DFT results

clean NiSi(010) surface (indexed in Pnma with b as the shortest axis), surface Si atom (bonded to 4 Ni and Si, and to C of the adsorbate; 0.2 Å above the adsorbate-free surface's top heavy atom; one of 2 alike) beside reacted GaEt3 (split into C2H5Ga (on Ni) and 2 × C2H5 (on Si)), 0.89 nm⁻² coverage
functional: PBEsol ΔSCF on r²SCAN+rVV10 geometries
remark: its lab check passed, but had no case like this; the thin slab distorts; the surface is metastable, as it has a lower form; other products may be lower
binding energy E$_{b}$ of the silicon 2p3/2 level with respect to the Fermi energy after calibration to one experimental line: 99.40 eV
silicon 2p3/2 core-electron binding energy shift (ΔCEBE) from the same level in the substrate: -0.37 eV

bare W(110) slab, Si atom (in C6H15NSi; bonded to 2 H and N, and to 3 W of the surface) of reacted SiH3(NiPr2) (split into C6H16NSi (on W) and H (on W)), 0.88 nm⁻² coverage
functional: PBEsol ΔSCF on r²SCAN+rVV10 geometries
remark: its lab check passed, but had no case like this; other products may be lower
binding energy E$_{b}$ of the silicon 2p3/2 level with respect to the Fermi energy after calibration to one experimental line: 100.41 eV

amorphous SiO2 with 4.1 OH per nm², Si atom (in C2H7OSi; bonded to O and 2 C, and to O of the surface) of the adsorbed product of the step O-SiMe2(NMe2)* + H2O → O-SiMe2(OH)* + HNMe2 (earlier: SiMe2(NMe2)2 binds at O-H and loses NMe2 as HNMe2), coverage 0.69 per nm²
functional: PBEsol ΔSCF on r²SCAN+rVV10 geometries
remark: its lab check passed, but had no case like this; one small patch, and a learned potential made the glass; the surface is metastable, as it has a lower form; the product may have lower forms
Si 2p3/2 core-level binding energy (CLBE, from the surface's pre-adsorption vacuum level, aligned to one measured peak): 107.30 eV
silicon 2p3/2 core-electron binding energy shift (ΔCEBE) from the same level in the substrate: -1.29 eV

bare CoSi2(111), ending in a Si-Co-Si trilayer, surface Si atom (bonded to 3 Co and 3 Si, and to Cl of the adsorbate; 0.1 Å below the adsorbate-free surface's top heavy atom) beside reacted Cl2 (split into 2 × Cl (on Co and Si)), coverage 0.91 per nm²
functional: r²SCAN ΔSCF on r²SCAN+rVV10 geometries
remark: its lab check passed, but had no case like this; other products may be lower
binding energy E$_{b}$ of the silicon 2p3/2 level with respect to the Fermi energy after calibration to one experimental line: 99.59 eV
silicon 2p3/2 core-electron binding energy shift (ΔCEBE) from the same level in the substrate: 0.21 eV
Si 2p3/2 initial-state shift vs. the substrate line: 0.28 eV
Si 2p3/2 final-state shift vs. the substrate line: -0.07 eV